{"formula": "AuCr4Se8", "sg": "F-43m", "xc": "DFT (r2SCAN)", "states at Fermi level with spin-orbit coupling [per eV per atom]": 0.45}
{"formula": "Sr8Sn2Si", "sg": "C2/m", "xc": "DFT (r2SCAN)", "states at Fermi level with spin-orbit coupling [per eV per atom]": 0.35}
{"formula": "CrPd12Bi3", "sg": "P4/mmm", "xc": "DFT (r2SCAN)", "states at Fermi level with spin-orbit coupling [per eV per atom]": 0.41}
{"formula": "Ba3PtAs", "sg": "P2_1/c", "xc": "r²SCAN+rVV10", "states at Fermi level with spin-orbit coupling [per eV per atom]": 0.48}